monoclinic OsO₂F (Cc) was studied in r2SCAN+rVV10, where its net spin moment equals 0.0 μ_B/atom. Ca3LaCu (Cmcm) was studied in r2SCAN, where its net spin moment equals 0.0 μ_B/atom. LiLaSb (F-43m) was studied in r2SCAN, where its net spin moment equals 0.0 μ_B/atom. Within r2SCAN+D4, NH4Se2Cl3 (P-1) is found to have a net spin moment of 0.0 μ_B/atom. Within r2SCAN, orthorhombic CrOsO₄ (Cmmm) is found to have a net spin moment of 0.0 μ_B/atom. Within r2SCAN, rhombohedral MgNi₆ (R-3) is found to have a net spin moment of 0.5 μ_B/atom. monoclinic CsCuF₃ (C2/c) was studied in r2SCAN (remark: the magnetic order is undecided), where its net spin moment equals 0.2 μ_B/atom. BaMg2Sb2 (P-3m1) was studied in rev-vdW-DF2, where its net spin moment equals 0.0 μ_B/atom. tetragonal NaBaAlF₆ (P4₂/mmc) was studied in r2SCAN, where its net spin moment equals 0.0 μ_B/atom. Within PBE, trigonal Ca₃Cu₂Zn₂P₄ (P-3m1) is found to have a net spin moment of 0.0 μ_B/atom. Within r2SCAN, orthorhombic CoOsO₄ (Cmmm) is found to have a net spin moment of 0.0 μ_B/atom. tetragonal HfIr₂Sn₂Sb (P-4m2) was studied in r2SCAN, where its net spin moment equals 0.0 μ_B/atom. Within PBE, tetragonal Ca₂AuBi (P4/mmm) is found to have a net spin moment of 0.0 μ_B/atom. cubic LiCaAuGe (F-43m) was studied in PBE, where its net spin moment equals 0.0 μ_B/atom. Within r2SCAN+D4, trigonal Bi₂Hg₃Te₆ (P31m) is found to have a net spin moment of 0.0 μ_B/atom. Within r2SCAN+D4, orthorhombic ThTeI₂ (Pnma) is found to have a net spin moment of 0.0 μ_B/atom. Within r2SCAN+rVV10, tetragonal BaCuVSe₄ (P4/n) is found to have a net spin moment of 0.0 μ_B/atom. Within r2SCAN+rVV10, NaGaSeS (Cc) is found to have a net spin moment of 0.0 μ_B/atom. orthorhombic UMn₄B₄ (Immm) was studied in r2SCAN, where its net spin moment equals 0.7 μ_B/atom. orthorhombic Ca₅PdSn₂ (Fmmm) was studied in r2SCAN, where its net spin moment equals 0.1 μ_B/atom. monoclinic SiH₄F₂·H₂O (P2₁) was studied in r2SCAN+D4, where its net spin moment equals 0.0 μ_B/atom. orthorhombic PbYCuS₃ (Cmcm) was studied in HSE06, where its net spin moment equals 0.0 μ_B/atom. Within r2SCANh, triclinic LiBeBO₃ (P1) is found to have a net spin moment of 0.0 μ_B/atom. Within r2SCAN+U, Y2MnCrO7 (Imma) is found to have a net spin moment of 0.5 μ_B/atom. Within r2SCAN+D4, tetragonal Lu₂Mo₃O₁₂ (P-4) is found to have a net spin moment of 0.0 μ_B/atom. Within r2SCAN+U, hexagonal KFeGeO₄ (P6₃) is found to have a net spin moment of 0.0 μ_B/atom. Within r2SCAN, orthorhombic LiGaS₂ (P2₁2₁2₁) is found to have a net spin moment of 0.0 μ_B/atom. monoclinic AuO(IO₃) (Cc) was studied in PBE, where its net spin moment equals 0.0 μ_B/atom. Within r2SCAN, orthorhombic BaCu₂S₂ is found to have a net spin moment of 0.0 μ_B/atom. trigonal K₃YIr₂O₉ (P-3m1) was studied in r2SCAN, where its net spin moment equals 0.0 μ_B/atom. Mn4Fe5Co (P4/nmm) was studied in r2SCAN, where its net spin moment equals 1.5 μ_B/atom. Ba2Cr(BO3)2 (C2/m) was studied in r2SCAN+U, where its net spin moment equals 0.0 μ_B/atom.